compound	space group	case	method	volume [Å3/atom]
CeIrAl4Ge2	P4/mmm	-	DFT (PBEsol)	18
AlGa7S3Se5	P3m1	external pressure of 1 GPa	HSE06+D3	23